r2SCAN + SOC run on BeCN₂ [I4̄2d, tetragonal], electron carriers finished: highest power factor over relaxation time (with a coefficient of at least 100 microvolt per K, 300 K) = 8.4 ×10¹⁰ W/(m K² s)
r2SCAN+rVV10 run on ordered BaTe₀.₅S₀.₅ [R3̄m, rhombohedral] finished: isochoric specific heat at 298 K = 0.224 J/(g K)
r2SCAN + SOC run on AgAlGeS4 [I-4], electrons finished: Seebeck coefficient at 900 K (doping 1e+18 per cm³) = -782 μV/K, Seebeck coefficient at 900 K (doping 1e+19 per cm³) = -583 μV/K, Seebeck coefficient at 900 K (doping 1e+20 per cm³) = -385 μV/K, Seebeck coefficient at 900 K (doping 1e+21 per cm³) = -187 μV/K
r²SCAN run on Ta2Co [I4/mcm], at 600 K finished: median free path (heat carriers) = 17 nm, median speed (heat carriers) = 2.3 km/s, median lifetime (heat carriers) = 8.9 ps
r2SCAN+rVV10 and r2SCAN run on CaLaAsTe [R3m, rhombohedral] finished: strongest Raman line = 162 cm-1, strongest Raman line percent of area = 55, strongest Raman line efficiency = 1700 ×10⁻⁹ per cm per sr, total Raman efficiency = 3200 ×10⁻⁹ per cm per sr, mean electronic permittivity = 8.61
r2SCAN + SOC run on HfNi3 [R-3m] (remark: The undoped crystal's own electrons and holes change the coefficient by 10 μV/K or more up to 10²¹ per cm³ at 300 K, up to 10²¹ at 600 K and up to 10²¹ at 900 K, and the second set's often at heavier doping and lower temperature too. Those values, of which some even have their sign reversed, hang on the overlap, and on giving electrons and holes the same relaxation time. HSE06 gives these bands no gap) finished: undoped Seebeck coefficient (a, 300 K) = -3 μV/K, undoped Seebeck coefficient (a, 600 K) = 3 μV/K, undoped Seebeck coefficient (a, 900 K) = 11 μV/K, undoped Seebeck coefficient (c, 300 K) = -38 μV/K, undoped Seebeck coefficient (c, 600 K) = -40 μV/K, undoped Seebeck coefficient (c, 900 K) = -31 μV/K
r2SCAN+rVV10 run on SrSe2 [I4/mcm] finished: rms displacement at 298 K (Sr, c) = 0.095 Å, rms displacement at 298 K (Sr, perpendicular to c) = 0.105 Å, rms displacement at 298 K (Se, c) = 0.108 Å, rms displacement at 298 K (Se, perpendicular to c) = 0.104 Å
r²SCAN run on Mo3S4 [R-3] (remark: without LO-TO splitting) finished: top optical phonon = 406 cm-1
r2SCAN + SOC run on β-salt of tartar [C2/c, monoclinic], valence-band holes (remark: The holes are so heavy that they may hop rather than move in bands, which the calculation assumes) finished: Seebeck coefficient at 300 K (doping 1e+18 per cm³) = 774 μV/K, Seebeck coefficient at 300 K (doping 1e+19 per cm³) = 576 μV/K, Seebeck coefficient at 300 K (doping 1e+20 per cm³) = 378 μV/K, Seebeck coefficient at 300 K (doping 1e+21 per cm³) = 182 μV/K
r2SCAN + SOC run on Rb₂ScSi₄O₁₀F [I4/m, tetragonal], valence-band holes finished: Seebeck coefficient at 900 K (doping 1e+18 per cm³) = 778 μV/K, Seebeck coefficient at 900 K (doping 1e+19 per cm³) = 579 μV/K, Seebeck coefficient at 900 K (doping 1e+20 per cm³) = 380 μV/K, Seebeck coefficient at 900 K (doping 1e+21 per cm³) = 180 μV/K
r2SCAN + SOC run on In(NO3)3 [Cc], electrons (remark: The electrons are so heavy that they may hop rather than move in bands, which the calculation assumes) finished: Seebeck coefficient at 900 K (doping 1e+18 per cm³) = -812 μV/K, Seebeck coefficient at 900 K (doping 1e+19 per cm³) = -613 μV/K, Seebeck coefficient at 900 K (doping 1e+20 per cm³) = -415 μV/K, Seebeck coefficient at 900 K (doping 1e+21 per cm³) = -215 μV/K
r²SCAN run on cubic cadmium monosulfide [F4̄3m, cubic] finished: electron Frohlich coupling = 0.548, electron polaron binding = 20 meV, electron polaron mass = 0.17 m_e, hole Frohlich coupling = 1.24, hole polaron binding = 46 meV, hole polaron mass = 1.2 m_e